First-principles data

formula, case, theory, remark, "minimum segregation energy over all sites, relative to the most stable bulk Cu site (negative if bound) [eV]"
nickel at a Σ7 (321)[-111] symmetrical tilt grain boundary in face-centered cubic copper, with 1.05 solute atoms per square nanometre, r²SCAN, this method missed its lab check; the solute's site lies off the boundary plane, 0.01